| crystal | space group | case | theory | remark | result |
|---|---|---|---|---|---|
| YIr4Ga6 | I-42m | - | PET-OMAD-S (machine-learned potential) | - | bulk elastic modulus 151 GPa |
| VSnS4 | P2/c | sheet, 1 layer | HSE06+D3(BJ) | doubtful: it includes the strain energy of another functional's geometry | formation energy -0.64 eV per atom |
| Sc3HfAl8 | Cm | neutral Hf-on-Sc antisite (next to 12 Al and 4 Sc), 36-atom cell | HSE12s | - | density of states N(E) averaged over approximately EF ± 0.4 eV 0.346 states/eV per atom |
| hafnium titanium nitride HfTi2N | Cmmm | Pb on the Ti site, 1/18 substitution | WC | - | density of states N(E) averaged over approximately EF ± 0.4 eV 0.608 states/eV per atom |
| ordered Sr1.5Ca1.5V2O7 | Cmmm | - | DFT-r2SCAN | - | mean separation ⟨d⟩ between calcium and its 9 closest neighbors 2.626 angstrom |
| CaYAgAl | F-43m | neutral Al-on-Ag antisite, 32-atom cell | DFT-r2SCAN | - | average displacement of first-nearest-neighbor atoms away from the defect site 0.015 angstrom; largest displacement magnitude among host-lattice atoms 0.027 angstrom |
| hafnium sulfide HfS2 | R-3m | two-dimensional structure, 2 ML | r²SCAN+D3(BJ) | - | hole effective mass (harmonic mean over directions) 0.270 m_e |
| rhodium silver selenide Rh2AgSe4 | I41/amd | neutral Rh antisite on the Ag site, 28-site supercell, all Δμ = 0 relative to the elemental phases | SCAN+rVV10 | doubtful: it includes the strain energy of another functional's geometry | E_f -0.03 eV |
| ordered Mg0.5Cd0.5S0.5Te0.375Se0.125 | I4/mmm | - | DFT-PBEsol | - | bulk elastic modulus 67 GPa |
| O2I | P21/c | neutral O vacancy (site 1 of 4), 24-atom cell, O-rich | r²SCAN+D3(BJ) | - | E_f 1.51 eV |
| cubic Rb3Bi | Fm-3m | (1 1 0) surface, 9.5 Å thin film | DFT-HSE06 | - | theoretical bandgap energy 0.18 eV |
| calcium lanthanum arsenide CaLa2As2 | P4/mbm | (1 0 0) surface, 8.0 Å thin film | DFT-r2SCAN | - | theoretical bandgap energy 0.00 eV |
| bcc Au | - | (3 1 1) surface, 3.4 Å thin film | DFT-r2SCAN | - | density of states N(E) averaged over approximately EF ± 0.2 eV 0.366 states/eV per atom |
| ZrV3Co2 | Fmm2 | - | DFT-r2SCAN | - | mean atomic volume 13.8 Å³ per atom |
| rubidium manganese bromide Rb3Mn2Br7 | I4/mmm | neutral Rb-site vacancy (12-fold site), calculated in a cell of 24 atoms | PBEsol+DMFT | not the ground state | maximum PM-phase persistent d-shell moment 4.716 Bohr magnetons; highest instantaneous on-site magnetic moment of the d electrons 4.752 Bohr magnetons |
| Au5Cu3 | P4/mmm | - | DFT-r2SCAN | - | formation energy -0.05 eV per atom |
| thallium mercury selenide Tl2HgSe2 | P21/c | neutral Se-site vacancy, 30-site supercell, all Δμ = 0 relative to the elemental phases | r²SCAN+D4+SOC | doubtful: it includes the strain energy of another functional's geometry | E_f 1.25 eV |
| tin silicide Sn2Si5 | C2/m | neutral Sn-site vacancy (next to 3 Si and 1 Sn), 42-site supercell, μ_Sn at the Sn-rich limit | DFT-HSE06 | doubtful: it includes the strain energy of another functional's geometry | E_f 3.75 eV |
| B-type Sc2O3 | C2/m | Se on the O site (site 3 of 5), 1/27 substitution | MACE-MPA-0 (machine-learned potential) | - | substitution energy 5.82 eV |
| lanthanum zirconium rhodium antimonide La2ZrRh4Sb3 | P-4m2 | neutral Zr antisite on the Rh site (site 3 of 3), 30-site supercell, all Δμ = 0 relative to the elemental phases | r²SCAN+SOC | doubtful: it includes the strain energy of another functional's geometry | E_f 3.37 eV |
| ordered Mg0.5Zn0.5SiO3 | C2/c | (0 0 1) surface, 5.0 Å thin film | HISS | - | E_vac − E_VBM 7.73 eV |
| BaMnP2Se8 | P-3 | (11-20) surface, 9.1 Å thin film | DFT-r2SCAN | - | conduction band minimum below the vacuum level 5.30 eV |
| intermetallic MoPt6Pd | P4/mmm | neutral Pd antisite on the Mo site, calculated in a cell of 32 atoms | HSE03 | - | density of states N(E) averaged over approximately EF ± 0.4 eV 0.872 states/eV per atom |
| Ag2GeTe3 | Cc | (010) surface, 6.7 Å film | DFT-r2SCAN | - | conduction band minimum below the vacuum level 4.95 eV |
| BeTlBr3 | C2/m | - | GAM | - | theoretical minimum direct band gap 3.837 eV |
| RuRhPt2Co2Al6 | I4mm | - | DFT-PBEsol | - | formation energy -0.83 eV per atom |
| thortveitite-type Sc2Ge2O7 | C2/m | V substituting for Ge, 1 in 6 | DFT-PBEsol | - | total magnetic moment per cell 1 Bohr magnetons; largest local magnetic moment (spin contribution) 0.719 Bohr magnetons |
| CaFAt | - | Sb on the Ca site in a sheet, 1/8 substitution | DFT-r2SCAN | - | total magnetic moment per cell 1 Bohr magnetons; largest local magnetic moment (spin contribution) 0.560 Bohr magnetons |
| Y2Cu2Ga | Cmmm | - | DFT-PBEsol | without LO-TO splitting | highest phonon wavenumber at q = 0 (without LO–TO splitting) 216 cm^-1 |
| SrCo2GeN | Cmcm | - | DFT-PBEsol | - | theoretical bandgap energy 0.00 eV |
| Mo2CoNi | I4/mmm | (100) surface, 5.5 Å film | DFT-PBEsol | - | specific surface energy 3.12 J/m² |
| V4WRu | - | (110) film, about 8 Å thick | DFT-PBEsol | - | unit-cell parameter a 4.216 angstrom; lattice parameter b 9.016 angstrom; avg. NN distance rNN 2.510 angstrom; geometric thickness (center to center of the outermost atoms) 6.355 angstrom |